Calculated properties

Compound & Space group & Method & Remark & Highest optical phonon frequency at Γ [cm⁻¹] \\
\hline
HfPdGa & P-62m, #189 & HSE & without LO-TO splitting & 215 \\